Computed values

[PET-OMat-S (machine-learned potential)] W5Ta6Ti (Immm, #71): G_VRH = 60.52 GPa, Young's modulus (Voigt–Reuss–Hill average) = 166.2 GPa, Poisson's ratio (Hill) = 0.373, vL (polycrystal) = 4.249 km/s, polycrystalline shear wave velocity = 1.912 km/s, elastic Debye temperature θD = 248.9 K
[r2SCAN] AgLaCa2F8 (I4/mmm, #139), Y incorporated on the Ca sublattice, 1-in-4 replacement (remark: doubtful): total magnetization of the cell = 0.333 μB, maximum local spin moment = 0.033 μB
[r²SCAN+D3(BJ)] MoW2SnS8 (Pmm2, #25), Sb incorporated on the W sublattice (site 1 of 2), 1-in-4 replacement: DOS within ~0.4 eV of EF = 0.270 states/eV per atom
[HSE06] LiCO2 (P21/c, #14), N incorporated on the C sublattice, 1-in-8 replacement: computed gap between the highest occupied and lowest unoccupied levels = 2.509 eV, total magnetization of the cell = 1 μB, maximum local spin moment = 0.309 μB
[TASK] CrLiBr4 (P2/m, #10), nanosheet, number of layers: 3: maximum local spin moment = 3.355 μB
[r2SCAN] Al2MgO4 (Cmcm, #63), Ni incorporated on the Mg sublattice, 1-in-6 replacement: substitution energy = 4.1 eV
[MS2] RhSrKH6 (F-43m, #216), neutral native H interstitial, supercell of 36 atoms: total magnetization of the cell = 1 μB, maximum local spin moment = 0.371 μB
[MVS] (1 0 0)-oriented Fe2BaSe4 surface (I4/m, #87), film 3.8 angstroms in thickness: DOS within ~0.2 eV of EF = 0.853 states/eV per atom, near-EF spin polarization = 59.40 %, maximum local spin moment = 3.407 μB